Calculated properties

TaRe (Cmmm), +0.5% uniaxial strain along [010]; LDA; D(E) averaged from about 0.2 eV below to about 0.2 eV above E_F 0.523 states/eV per atom; average band velocity magnitude at E_F 7.113 10⁵ m/s; E_strained − E_unstrained 0.440 meV per atom; uniaxial stress (tension positive) 1.679 GPa
NiAs-type titanium monoarsenide, +1.6% biaxial strain in the (0001) plane, other dimensions held; PBEsol; D(E) averaged from about 0.2 eV below to about 0.2 eV above E_F 0.809 states/eV per atom; average band velocity magnitude at E_F 2.957 10⁵ m/s; E_strained − E_unstrained 5.431 meV per atom; direction-averaged in-plane stress σ_ip (positive for tension) 3.862 GPa
AuCu3-type In3Y; PBE; D(E) averaged from about 0.2 eV below to about 0.2 eV above E_F 0.444 states/eV per atom; average band velocity magnitude at E_F 7.178 10⁵ m/s
cubic MoRuV2 (#225); WC; D(E) averaged from about 0.2 eV below to about 0.2 eV above E_F 0.540 states/eV per atom
monoclinic GeMoSi5W2 (#8); PBE; D(E) averaged from about 0.2 eV below to about 0.2 eV above E_F 0.110 states/eV per atom
hexagonal SeTeZr (#186), on the lattice of MoSeTe; PBE+D3(BJ); D(E) averaged from about 0.2 eV below to about 0.2 eV above E_F 0.892 states/eV per atom
ordered Hf0.5Zr0.5SeTe, two-dimensional crystal; PBE (remark: doubtful); D(E) averaged from about 0.2 eV below to about 0.2 eV above E_F 0.137 states/eV per atom
orthorhombic Fe3Pt2Re3 (#38), -4.5% uniaxial strain along [001]; r²SCAN; D(E) averaged from about 0.2 eV below to about 0.2 eV above E_F 0.788 states/eV per atom; spin polarization near the Fermi level -11.74 %; highest spin moment of any atom 2.450 Bohr magnetons